DFT results

When ordered Hf0.25Zr0.25Ti0.5Si2 (space group Cm) is calculated with r2SCAN+rVV10 (remark: doubtful: it includes the strain energy of another functional's geometry), the ΔE_mix vs. Amm2 HfTiSi4 and Amm2 ZrTiSi4 is 0.305 meV/atom.